DFT results

At the rev-vdW-DF2//r²SCAN+rVV10 level, the reaction Al(iBu)3 → C12H26Al* + H* (by C-H scission; Al(iBu)3 = triisobutylaluminium) at a full inhibitor layer of aniline (bound by aniline → C6H6N* + ½ H2; 2.7 per nm²) on bare W(110) (1.48 nm² cell) (remark: not checked against measurements) shows an apparent activation energy relative to the separated reactants of 0.51 eV, an activation barrier from the adsorbed state of 1.70 eV, a transition-state energy difference between the inhibited and uninhibited surfaces (inhibited − uninhibited, each at its best site) of 2.71 eV and a ΔE_rxn (separated reactants → adsorbed products) of -0.27 eV.
According to transition-state theory on HSE06-D3(BJ)//r²SCAN+rVV10, the reaction [C6H5N]H* + Ru(EtCp)2 → [C6H5N]Ru(EtCp)* + EtCpH (Ru(EtCp)2 = bis(ethylcyclopentadienyl)ruthenium) at a full inhibitor layer of aniline (bound by aniline → C6H6N* + H*; 1.4 per nm²), less one molecule per cell, on amorphous SiO₂ after drying, with exposed, strained Si and a free OH coverage of 1.4 per nm² (1.45 nm² cell, gas at 10 Pa) (remark: not checked against measurements; crowded by its periodic images; one patch of a glass that a learned potential made; the slab has a lower form; with estimated vibrations) has a log10 of the forward rate constant from the adsorbed state (s⁻¹) at 250 °C of -19.5.